Simulation summary

crystal	space group	method	result
monoclinic LaGaOSeS	P21/m	MACE-MPA-0 (machine-learned potential)	G_VRH 26.39 GPa; Hill Young's modulus EH 70.40 GPa; maximum zone-centre phonon frequency ω_max of the modelled cell 638.2 cm^-1; alloy formation enthalpy from the Pbcm parent compounds LaGaOS2 and LaGaOSe2 9.762 meV/atom; Hill-averaged Poisson ratio 0.334; polycrystalline longitudinal elastic wave velocity vl 4.324 km/s
KLu2TaO6	C2/m	PBEsol	G_VRH 33.78 GPa; Hill Young's modulus EH 92.57 GPa; maximum zone-centre phonon frequency ω_max of the modelled cell 804.3 cm^-1; Hill-averaged Poisson ratio 0.370; polycrystalline longitudinal elastic wave velocity vl 4.437 km/s; aggregate shear-wave velocity VS 2.014 km/s
tetragonal YOs2GeAs	I4mm	MACE-MPA-0 (machine-learned potential)	G_VRH 54.96 GPa; Hill Young's modulus EH 146.2 GPa; elastic stiffness constant C11 224.8 GPa; elastic stiffness constant C12 74.25 GPa; elastic stiffness constant C13 117.7 GPa; elastic stiffness constant C33 226.4 GPa
trigonal V4Ga2CN	P-3m1	PET-MAD-S 1.6 (machine-learned potential)	G_VRH 107.1 GPa; Hill Young's modulus EH 263.2 GPa; elastic stiffness constant C11 260.0 GPa; elastic stiffness constant C12 37.55 GPa; elastic stiffness constant C13 159.5 GPa; elastic stiffness constant C33 344.4 GPa
WPtAg	P4/nmm	EAM (force field)	G_VRH 31.57 GPa; Hill Young's modulus EH 87.19 GPa; elastic stiffness constant C11 197.3 GPa; elastic stiffness constant C12 71.83 GPa; elastic stiffness constant C13 110.4 GPa; elastic stiffness constant C33 128.9 GPa
monoclinic PbSi3O8	P2/m	PET-OMAD-S (machine-learned potential)	G_VRH 141.4 GPa; Hill Young's modulus EH 352.4 GPa; Hill-averaged Poisson ratio 0.246; polycrystalline longitudinal elastic wave velocity vl 8.182 km/s; aggregate shear-wave velocity VS 4.750 km/s; θD from elastic constants 747.3 K
RbKO	R-3m	PBEsol	G_VRH 11.28 GPa; Hill Young's modulus EH 29.87 GPa; elastic stiffness constant C11 44.91 GPa; elastic stiffness constant C12 18.53 GPa; elastic stiffness constant C13 24.94 GPa
rhombohedral NaRuPb2O6	R3	MACE-MPA-0 (machine-learned potential)	G_VRH 23.53 GPa; Hill Young's modulus EH 60.85 GPa; elastic stiffness constant C11 102.2 GPa; elastic stiffness constant C12 46.41 GPa; elastic stiffness constant C13 28.58 GPa; elastic stiffness constant C33 56.51 GPa
SbCoF6	R-3	PET-OMat-S (machine-learned potential)	G_VRH 19.37 GPa; Hill Young's modulus EH 40.62 GPa; elastic stiffness constant C11 38.37 GPa; elastic stiffness constant C12 -12.71 GPa; elastic stiffness constant C13 12.79 GPa; elastic stiffness constant C33 51.98 GPa
orthorhombic Zr6Ag3AlIn2	Cmmm	PET-MAD-S 1.6 (machine-learned potential)	G_VRH 29.21 GPa; Hill Young's modulus EH 79.75 GPa; maximum zone-centre phonon frequency ω_max of the modelled cell 262.0 cm^-1; alloy formation enthalpy from the P4/mmm parent compounds Zr2AgAl and Zr2AgIn 12.25 meV/atom; Hill-averaged Poisson ratio 0.365; polycrystalline longitudinal elastic wave velocity vl 4.234 km/s
tetragonal Zn4OTe2S	P-42m	SevenNet-0 (machine-learned potential)	G_VRH 13.96 GPa; Hill Young's modulus EH 38.83 GPa; maximum zone-centre phonon frequency ω_max of the modelled cell 285.0 cm^-1; alloy formation enthalpy from the P-43m parent compounds Zn4OS3 and Zn4OTe3 38.97 meV/atom; Hill-averaged Poisson ratio 0.391; polycrystalline longitudinal elastic wave velocity vl 3.859 km/s
YScAl2N4	C2/m	PET-OMat-S+D3(BJ) (machine-learned potential)	G_VRH 114.7 GPa; Hill Young's modulus EH 289.2 GPa; Hill-averaged Poisson ratio 0.261; polycrystalline longitudinal elastic wave velocity vl 8.589 km/s; aggregate shear-wave velocity VS 4.883 km/s; θD from elastic constants 737.4 K
rhombohedral AcRhH6	R-3m	PET-OMat-S+D3(BJ) (machine-learned potential)	G_VRH 42.20 GPa; Hill Young's modulus EH 102.4 GPa; elastic stiffness constant C11 142.7 GPa; elastic stiffness constant C12 33.57 GPa; elastic stiffness constant C13 30.95 GPa; elastic stiffness constant C33 79.65 GPa
monoclinic In2Al4N3P3	Cm	PET-MAD-S 1.6 (machine-learned potential)	G_VRH 57.32 GPa; Hill Young's modulus EH 147.1 GPa; maximum zone-centre phonon frequency ω_max of the modelled cell 725.7 cm^-1; Hill-averaged Poisson ratio 0.283; empirical-model Hv 8.655 GPa; polycrystalline longitudinal elastic wave velocity vl 6.919 km/s